Crystal  Symmetry  Theory  Density of states within about 0.4 eV of the Fermi energy [states/eV per atom]
Nb2Ta3Al  R-3m, no. 166  hybrid DFT (HSE06)  0.721
Ta2NbW5  P-4m2, no. 115  DFT (PBEsol)  0.531